DFT results

compound & symmetry & system & method & result \\
\hline
Zr$_5$Ru$_4$Cu & P4/mmm & (101) surface plane, 12.6 Å slab & DFT-LDA & work function 3.4 eV \\
TlMo2O2Cl7 & Pmmn & - & r2SCAN+rVV10 & max. atomic spin moment m$_s$ 0.855 μB \\